Calculated properties

When polar orthorhombic (Pca21) ZrO2 with Ti on 6.25% of the cation sites ((001) film at -3% biaxial strain, one quasi-random Zr30Ti2O64 cell, uniform polarization reversal with oxygen crossing the cation planes, through Pbcm) is calculated with r²SCAN (remark: not checked against measurements), the barrier height for polarization switching is 91.7 meV per formula unit, the E_reversed − E_initial (dopants fixed in place) is 0.1 meV per formula unit and the Ps along c (ΔP/2) is 63.9 μC cm⁻².
We ran HSE06 on r2SCAN+rVV10 geometries on an unsupported (011) nanosheet comprising 8 cationic layers of orthorhombic Pca21-ZrO2 (bulk P ∥ c, clean slab, +/− faces set by P as cut) (remark: not checked against measurements; the film left that phase as it relaxed, and what it became depends on the search) and found that its surface excess energy per unit area relative to the parent crystal, averaged over both sides is 1.164 J/m^2, its total energy relative to the bulk m-phase (P21/c) is 406.1 meV per cation and its E_vac at the face with positive polarisation charge referenced to E_vac at the face with negative polarisation charge is 0.00 eV.
When AlI on Mo(111) is calculated with rev-vdW-DF2 (remark: this method missed its lab check on binding energies), the ΔG_ads (harmonic approximation, 200 °C, 10 Pa) is -2.59 eV, the ΔG_ads (harmonic approximation, 300 °C, 10 Pa) is -2.34 eV and the ΔG_ads (harmonic approximation, 400 °C, 10 Pa) is -2.10 eV.
We ran transition-state theory on optB88-vdW//r2SCAN+rVV10 on the reaction Hf(MeCp)2Me(OMe) → Hf(MeCp)2(OMe)* + Me* (Hf(MeCp)2Me(OMe) = methoxo(methyl)bis(methylcyclopentadienyl)hafnium) on bare (100) face of TiN (1.16 nm² supercell, gas pressure 10 Pa) (remark: r2SCAN+rVV10 missed its lab check on sticking probabilities; a higher saddle may lie on the way; crowded by its periodic images) and found that its activation energy of the reaction from the adsorbed state, from the local Arrhenius slope at 250 °C is 0.64 eV, its decadic logarithm of the rate coefficient in s⁻¹ for reaction out of the adsorbed state at 250 °C is 6.3, its log10 of the reverse rate constant in s⁻¹ at 250 °C is 4.6 and its log10 of the site-normalized forward reaction rate in s⁻¹ at 250 °C, treating the reaction as irreversible is 1.9.
We ran HSE on an As DB with one Al, one Ga and one In back bond near the Al2O3/As-terminated In0.5Ga0.5As(001) interface (1.1 Å into the In0.5Ga0.5As from interface 1, the upper As-terminated (001) face of In0.5Ga0.5As against Al2O3, total charge +1, reaction: As-H + H in a bond of the channel → bare As + H2) (remark: one path at one site in one model; the bonds that change differ from those named; not checked against measurements) and found that its E(initial) − E(neutral DB) − E(H2, gas) − E(hole at In0.5Ga0.5As VBM) is -0.53 eV, its relative TS energy (reference: neutral dangling bond alone + H2 gas + hole at Ev of In0.5Ga0.5As) is 0.83 eV and its EFS relative to isolated DB⁰ + H2(g) + h⁺ at the In0.5Ga0.5As VBM is -0.25 eV.
When gaseous ZrCl4(OH2)⁻ (doublet, anion of: aquatetrachlorozirconium) is calculated with ωB97X-D3(BJ), the shortest center-to-ligand Zr-Cl distance is 2.423 Å, the longest Zr(center)–Cl(ligand) distance is 2.480 Å, the d(Zr–O) is 2.446 Å, the smallest angle between two Zr–Cl bonds at the same Zr atom is 94 deg, the maximum Cl–Zr–Cl valence angle is 137 deg and the smallest angle between Zr–Cl and Zr–O bonds at the same Zr atom is 74 deg.
When Zn on C's site in 3C-SiC (F-43m) is calculated with r2SCAN with HSE06 band edges, the double donor level (2+/+) above Ev is 1.01 eV, the double donor level (2+/+) below Ec is 1.21 eV, the donor level (+/0) above Ev is 1.88 eV and the donor level (+/0) below Ec is 0.34 eV.
We ran r2SCAN+rVV10 on Ge(NMe2)4 adsorbed on hydroxylated α-Al2O3(0001), with 15.3 bridging OH per nm² (adsorbed without dissociation, 0.73/nm²) and found that its O-H(surf)···N hydrogen bond length (shortest, H···N) is 2.12 Å, its largest change in Ge-N bond length on adsorption is 0.020 Å, its largest change in C-N bond length on adsorption is 0.015 Å and its largest change in C-H bond length on adsorption is 0.013 Å.
We ran B2GP-PLYP-D3(BJ)//ωB97X-D3(BJ) on the gas-phase dissociative electron attachment e⁻ + ZnMe(iBu) → Zn(iBu)⁻ + CH3 (remark: not checked against measurements) and found that its thermochemical threshold Eth(0 K) is 2.30 eV.
When the pre-reaction complex of the gas-phase oxidative addition Ru(CH2CHCHCH2)(CO)2 + NH3 → RuH(CH2CHCHCH2)(NH2)(CO)2 (spin-zero state) is calculated with ωB97M-V//ωB97X-D3(BJ) (remark: not checked against measurements), the 298 K enthalpy referenced to the isolated reactants is -100.7 kJ/mol.
We ran ωB97X-D3(BJ) on the transition structure for formation of IrClF5 and AlCl2F via gas-phase ligand exchange of IrF6 with AlCl3 (quartet path) and found that its abs(ν_imag) is 102 cm-1, its length of the additional F-Al bond between the two reactants is 1.96 Å, its Mayer bond order of the extra fluorine–aluminum bond connecting the two reactant fragments is 0.44, its sum of Hirshfeld atomic charges Σq over the fragment from reactant 1 is -0.12 e and its total spin population on the atoms of the first reactant is 2.01.
When gaseous SiCl3I (name: trichloroiodosilane) is calculated with ωB97X-D3(BJ), the Hirshfeld charge on Si is 0.29 e, the Hirshfeld charge per Cl atom is -0.09 e and the Hirshfeld charge on I is -0.03 e.
We ran ωB97M-V//r2SCAN+rVV10 on the reaction O-H* + GaMe3 → O-GaMe2* + CH4 (GaMe3 = trimethylgallium) on amorphous HfO2 with 6.7 OH per nm² (1.19 nm² cell) (remark: r2SCAN+rVV10 missed its lab check on barriers; one patch of a glass that a learned potential made) and found that its activation energy Ea referenced to the adsorbed state is 0.75 eV and its TS energy relative to separated reactants is -0.38 eV.
When InP (space group F-43m) doped with 6.1×10²⁰ cm⁻³ S occupying 3.12% of the P sublattice (neutral dopants in a periodic supercell, undoped r2SCAN+rVV10 lattice parameters) is calculated with r²SCAN (remark: the same calculation in HSE06 missed its lab check), the change in optical m* on switching on spin-orbit coupling for the pristine host in the rigid-band approximation (RBA) at the same n-type carrier density is 1 %.
We ran HSE06-D3(BJ)//r2SCAN+rVV10 on the reaction O-H* + SiMe3Cl + NH3 → O-SiMe3* + NH3·HCl (first ligand exchange) on silanol-terminated SiO2(101) in the α-cristobalite structure, αOH = 4.9 OH/nm² (single silanols only) (surface cell area 1.63 nm²) (remark: r2SCAN+rVV10 missed its lab check on barriers; a higher saddle may lie on the way; the saddle covers only a later part of the step) and found that its forward barrier from the beginning of the reaction path is 1.17 eV, its transition state energy with respect to the isolated reactants is -0.54 eV and its Eb,rev referenced to the adsorbed products is 1.27 eV.
We ran r2SCAN+rVV10 on Co_4 on monolayer h-BN (lowest-energy flat-lying configuration) and found that its minimum intra-cluster Co-Co bond length is 2.26 Å, its nearest-neighbour distance to surface N is 2.09 Å, its sum of the Bader charges of the cluster atoms is 0.46 e, its Σm_Hirshfeld over the cluster atoms (spin only) is 8.1 μ_B and its adhesion energy of the cluster to the support, without cluster relaxation energy (positive = attractive) is 0.73 eV.
When polar orthorhombic (Pca21) HfO2 with Sr on 3.12% of the cation sites and compensating vacancies on 1.56% of the O sites (clamped to the polar phase's (001) plane at +3% biaxial strain, in its own lowest orientation, one quasi-random Hf31SrO63 cell) is calculated with GGA-PBEsol (remark: not checked against measurements), the shortest edge length of the pseudo-cubic unit cell is 4.940 Å, the pseudocubic lattice parameter bpc, with apc ≤ bpc ≤ cpc is 5.174 Å and the longest pseudocubic lattice parameter is 5.397 Å.
We ran r2SCAN+rVV10 on wurtzite AlN with Ca on 16.7% of the cation sites and Ti on 16.7% of the cation sites ((0001) film at +1% biaxial strain, one quasi-random Al32Ca8Ti8N48 cell) and found that its Bader charge of Al (average) is 2.49 e, its Bader charge of Ca (average) is 1.44 e, its Bader charge of Ti (average) is 2.02 e and its Bader charge of N (average) is -2.23 e.
When gaseous MoO2(SiBrF2)Br is calculated with ωB97X-D3(BJ) (remark: a species has a lower, rearranged form), the μ_tot is 1.84 D.
When the reaction EtCpH* → (EtCp)* + H* on Co/Si-terminated CoSi2(110) (EtCpH: 1-ethylcyclopentadiene) is calculated with rev-vdW-DF2, the C–H distance in the transition state, breaking bond is 1.70 Å, the magnitude of the imaginary frequency at the transition state in the rigid-slab approximation is 853 cm-1, the net atomic Bader charges summed over the adsorbate in the transition state is -2.33 e and the ZPE correction to the forward barrier is -0.16 eV.
We ran ωB97M-V/SMD//B3LYP-D4 on the aqueous cleavage of the Si-O bond of SiF3-OB(OH)3⁻ (a cluster model of borosilicate glass) by HF with H3O⁺ (3 extra explicit H2O, [preassociated etchant] = 1 M, associative mechanism) (remark: this method missed its lab check) and found that its effective activation Gibbs energy at 25 °C (maximum rise above the lowest preceding minimum, reactants included) is 25.6 kJ/mol and its log10 k (Eyring, per bond, k in s⁻¹, 25 °C, 1 M preassociated etchant) is 8.3.
We ran ωB97X-D3(BJ) on the gas-phase oxidative-addition pathway from Pt(CH3)2(CO) + NH3 to PtH(CH3)2(NH2)(CO) (remark: a species has a lower, rearranged form) and found that its entropy of reaction at 298 K and 1 bar is -154.6 J/(mol K) and its ΔZPVE from reactants to products is 6.6 kJ/mol.
We ran r2SCAN+rVV10 on MoO2Cl2 adsorbed on a full inhibitor layer of ethanol (bound by EtOH + OH* → C2H5O* + H2O; 4.7 per nm²), less one molecule per cell, on amorphous Ta2O5 with 4.7 OH/nm² (1.27 nm² surface unit cell) (remark: one patch of a glass that a learned potential made; the slab has a lower form) and found that its d_min(Mo_molecule–O_inhibitor) is 2.19 Å, its shortest oxygen–tantalum distance, from the molecule to the surface is 2.25 Å, its shortest molybdenum–oxygen distance, from the molecule to the surface is 2.15 Å, its h(Mo) of the precursor above the uppermost heavy atom of the unperturbed layer is -1.4 Å and its Q_Bader(adsorbate) is -0.22 e.
We ran rev-vdW-DF2//r2SCAN+rVV10 on the reaction Zr* + 4 F* + 3 HI(g) → Zr vacancy + ZrFI3(g) + 3 HF(g) at a top Zr atom (originally bonded to 6 F) on β-ZrF4(100) surface (surface unit cell of 1.54 nm²) (remark: r2SCAN+rVV10 missed its lab check on which materials etch) and found that its overall reaction energy per removed atom is 3.60 eV.
When a Hf atom (bonded to 4 Cl, and to 4 W of the surface) of intact adsorbed HfCl4 on adsorbate-free W (110) facet (at a coverage of 0.88/nm²) is calculated with RPBE ΔSCF on r2SCAN+rVV10 geometries (remark: not checked against measurements; less sure for a transition metal in a compound), the hafnium 4f7/2 core-electron binding energy shift (ΔCEBE) from Hf bonded to 4 Cl in gaseous HfCl4, after addition of the work function of the surface without adsorbate is -4.13 eV.
When interstitial O at the coincidence interface of Al-terminated θ-CuAl2(001) with two sheets of graphene (solute coverage of one atom per 1.08 nm², surface unit cells matched 3:20, relative rotation 15°, 3.5% and -0.4% strain on graphene) is calculated with RPBE+D4 (remark: the same calculation in r2SCAN missed its lab check; an idealized interface, with no sites tried inside the graphene), the Rice-Wang strengthening energy per solute atom (positive = strengthening, negative = embrittling), solute remaining on the CuAl2 surface is -0.06 eV.
We ran r2SCAN+rVV10 on the etch step *In + *PH2 + HF(g) → *In-F + PH3(g) (HF turning PH2 into PH3; once the site has reacted with 1 HF) on InP(100)-(2×2), ending in P dimers with one H each (surface unit cell of 1.39 nm²) (remark: not checked against measurements; the product is barely a minimum) and found that its ΔE_rxn (separated reactants → adsorbed products, before desorption) is -0.16 eV.
We ran r²SCAN on the bound B–vacancy pair, with the vacancy on the Os site, in cubic AlOs (Pm-3m) (B coordinated by 7 Os and 1 Al, one Al displaced from its lattice site onto the Os sublattice) (remark: not checked against measurements) and found that its interstitial B–vacancy binding energy without zero-point correction (positive = attractive) is 0.65 eV and its binding energy Eb between the vacancy and the B interstitial (zero-point vibrations included, positive if binding is favourable) is 0.74 eV.
We ran CCSD(T)//ωB97X-D3(BJ) on vapor-phase Ga(NH2) splitting into one gallium atom and NH2 (remark: not checked against measurements) and found that its BDE(0 K) is 3.69 eV.
We ran optB88-vdW//rev-vdW-DF2 on the reaction Al(C2H5)3* + TaF5* → Al(C2H5)3F* + TaF4* on Al-terminated Al3Ta(110) (remark: the same calculation in rev-vdW-DF2 missed its lab check; only an estimate, as no saddle converged; further bonds break past the saddle) and found that its ETS − EIS, with the reactants adsorbed separately as the initial state is 0.12 eV.
When the gas-phase dissociative electron attachment e⁻ + Nb(NtBu)H3 → NbH3 + NtBu⁻ is calculated with ωB97M-V//ωB97X-D3(BJ) (remark: not checked against measurements; unsure, as CCSD(T) disagrees; a structure keeps a stray imaginary mode), the thermochemical threshold Eth(0 K) is 5.49 eV.
When the reaction Ge2H5* → GeH2* + GeH3* (decomposition of an adsorbed fragment; the group's GeH3 moves to a surface Ge atom that is three or more bonds from its site, and its Ge atom bonds to a surface Ge atom that is bonded to its site) at the two atoms of one dimer (Ge-Ge2H5 and Ge-H) on otherwise clean Si(001)-2×1, with its top layer of Ge (2.36 nm² cell) is calculated with HSE06-D3(BJ)//r2SCAN+rVV10 (remark: not checked against measurements), the ΔE to the best-site product found is -0.47 eV.